DFT results

Calculations on Ag2 Ba1 Br8 [#97] (uniaxial strain ∥ [110]: +2%, transverse dimensions constant) with PET-MAD-S 1.6 (machine-learned potential) (remark: doubtful: it relaxed to a cell whose proportions differ from the given one's by over 8%) yield an energy relative to the unstrained cell of 1.001 meV/atom and a uniaxial stress, positive in tension of 0.454 GPa.